{"formula": "CO2/Ni(111)", "xc": "rev-vdW-DF2", "d(O–C) in the adsorbate [Å]": 1.17}